We ran r²SCAN on TcSc5 in C2/m, No. 12 and found that its maximum local magnetic moment is 0.19 Bohr magnetons, its μ_0M is 0.00 T, its absolute DOS spin polarization at E_F is 0.00 % and its lowest energy among non-FM spin configurations, referenced to FM is -8 meV per magnetic atom.
When Mo2Si4O23P4 in P-1, No. 2 is calculated with r2SCAN+U, the maximum local magnetic moment is 0.44 Bohr magnetons, the μ_0M is 0.00 T and the lowest energy among non-FM spin configurations, referenced to FM is -2 meV per magnetic atom.
We ran r2SCAN+U on NaO3 in Imm2, No. 44 and found that its maximum local magnetic moment is 0.30 Bohr magnetons, its μ_0M is 0.00 T and its lowest energy among non-FM spin configurations, referenced to FM is -6 meV per magnetic atom.
We ran r2SCAN+rVV10 on FeCo4Al in C2/m and found that its maximum local magnetic moment is 2.98 Bohr magnetons, its μ_0M is 1.66 T, its absolute DOS spin polarization at E_F is 60 % and its lowest energy among non-FM spin configurations, referenced to FM is 59 meV per magnetic atom.
We ran r2SCAN+U on Mg14CuSrO16 in Pmmm, No. 47 and found that its maximum local magnetic moment is 0.67 Bohr magnetons, its μ_0M is 0.00 T and its lowest energy among non-FM spin configurations, referenced to FM is -25 meV per magnetic atom.
We ran r²SCAN on Gd2BaSe4 in Pnma, No. 62 (remark: the magnetic order is undecided) and found that its maximum local magnetic moment is 6.99 Bohr magnetons, its μ_0M is 0.00 T and its lowest energy among non-FM spin configurations, referenced to FM is -1 meV per magnetic atom.
When Ag6MnCl12 in R-3 is calculated with r2SCAN+rVV10 (remark: the magnetic order is undecided), the maximum local magnetic moment is 3.10 Bohr magnetons, the μ_0M is 0.04 T, the absolute DOS spin polarization at E_F is 32 % and the lowest energy among non-FM spin configurations, referenced to FM is 6 meV per magnetic atom.
We ran r²SCAN on SnNi4 in Imma, No. 74 and found that its maximum local magnetic moment is 0.46 Bohr magnetons, its μ_0M is 0.27 T, its absolute DOS spin polarization at E_F is 39 % and its lowest energy among non-FM spin configurations, referenced to FM is 6 meV per magnetic atom.